First-principles data

According to r2SCAN+D3(BJ)+SOC, Ti2VMoN2 [Imm2] has a V/N of 11.7 Å^3/atom.
According to r2SCAN, LuCuSe<sub>2</sub> [Pnma, #62] (in the unit cell of ScCuSe<sub>2</sub>) has a calculated smallest direct gap of 1.539 eV.
According to r2SCAN+D3(BJ), SnPtS<sub>4</sub> [P3m1, #156] (superlattice, 1/1 stacking) has a density of 5.816 g/cm³, a mean nearest-neighbour distance of 2.474 angstrom, an a of 3.594 angstrom, a unit-cell parameter c of 11.28 angstrom, a mean Sn–neighbor distance (6 nearest neighbors) of 2.550 angstrom and a mean Pt–neighbor distance (6 nearest neighbors) of 2.398 angstrom.
At the PBEsol level, Cs<sub>4</sub>H<sub>4</sub>SeS<sub>3</sub> [Cm, #8] shows a V/N of 30.3 Å^3/atom.
According to PBEsol, NaBaBi [P4/nmm, #129] (remark: without LO-TO splitting) has a maximum zone-center phonon frequency (no LO-TO splitting) of 172 cm⁻¹.
According to LDA, KHfF<sub>5</sub> [Immm, #71] has a lowest zone-centre optic mode frequency (negative when imaginary) of -34.46 cm⁻¹.
At the PET-OMat-S+D3(BJ) (machine-learned potential) level, Cu<sub>2</sub>MgTiS<sub>2</sub>Se<sub>2</sub> [Fmm2, #42] shows a V/N of 20.6 Å^3/atom.
At the HSE06 level, BaSr5SSe3Te2 [Cm] (-1.6% uniaxial strain along [100]) shows a calculated band gap of 2.60 eV.
At the r2SCAN level, ordered Ge<sub>2.5</sub>Si<sub>0.5</sub>N<sub>4</sub> [F-43m, #216] (-1.5% isotropic strain within the (111) plane) shows a strain energy of 9.362 meV per atom and an average in-plane stress (σ<sub>xx</sub> + σ<sub>yy</sub>)/2 (tensile > 0) of -10.71 GPa.
According to GFN1-xTB (tight binding), InAl2P2As [I-4m2] has a lowest zone-centre optic mode frequency (negative when imaginary) of 58.74 cm⁻¹.
According to r2SCAN, NaGaGeSeS<sub>3</sub> [P1, #1] has a V/N of 25.1 Å^3/atom.
At the HSE06 level, YIr<sub>2</sub>Sn [I4/mmm, #139] shows a C<sub>13</sub> of 126.3 GPa, a C<sub>33</sub> of 288.8 GPa, a C<sub>44</sub> of 85.07 GPa, a Poisson's ratio ν<sub>H</sub> in the Hill approximation of 0.294, a longitudinal sound speed in the polycrystalline material of 4.612 km/s and a speed of sound (shear waves, polycrystal) of 2.492 km/s.